Calculated properties

formula & symmetry & measured & functional & ΔHf [eV/atom] \\
\hline
Cs8Zn11GeS16 & P1 & - & DFT-r2SCAN & -1.11 \\
Ta7V7MoPoO40 & Cm & - & r2SCANh & -2.68 \\
ScZr3C3Br2 & P2_1/m & - & DFT-r2SCAN & -1.28 \\
GeO2 & I4/m & GeO2 (phase not stated): formation enthalpy -580 kJ/mol (298 K) & DFT-PBEsol & -1.70 \\
Mg3Co2Sc2O8 & Fmmm & - & DFT-HSE06 & -2.65 \\
PtCu & P-6m2 & - & DFT-r2SCAN & -0.16 \\
Cu2BeSiS4 & I-4 & - & r2SCAN+rVV10 & -0.74 \\
orthorhombic AgF2 & - & formation enthalpy -86 kcal/mol (298 K) & r2SCAN+rVV10 & -1.34 \\
CaNd3Ta2N6 & C2/m & - & DFT-r2SCAN & -1.42 \\
PbCd2S3 & P-3m1 & - & DFT-r2SCAN & -0.70 \\
K4Na4Tl3InAl4F24 & P-43m & - & r2SCAN+rVV10 & -3.25 \\
GdBi6InGe4Te15 & P3 & - & r2SCAN+rVV10 & -0.31 \\
CsSi & P-43n & - & r2SCAN+rVV10 & -0.19 \\
bromellite (BeO) & - & formation enthalpy -143.1 kcal/mol (298 K) & DFT-r2SCAN & -2.97 \\
Sc2Hf4GeSe12 & C2/m & - & DFT-r2SCAN & -1.49 \\
BaIr4Bi12 & Im-3 & - & r2SCAN+rVV10 & -0.19 \\